Simulation summary

In1 N3 Ti4 (#194); anisotropic Eliashberg theory in r²SCAN; r2SCAN superconducting critical temperature from the anisotropic Eliashberg equations 0.0 K
Nd1 O3 V1 (#11); r²SCAN+U with the gap of HSE06, with independent particles; k (film, λ = 365 nm) 0.57; Re(ñ) of the film at 365 nm 1.99